Calculated properties

rutile-type MnF2
functional: r²SCAN
computed bandgap energy: 3.0 eV
observed: band gap = 9.0 eV (rutile)

orthorhombic NbAlO4 [Pbcn, orthorhombic]
functional: HSE06
computed bandgap energy: 4.2 eV

orthorhombic MoCaNa2O4 [Pmn21, orthorhombic]
functional: r²SCAN
computed bandgap energy: 1.3 eV

monoclinic Sr2AlGeRu2O10 [P2/c, monoclinic]
functional: HSE06
computed bandgap energy: 1.1 eV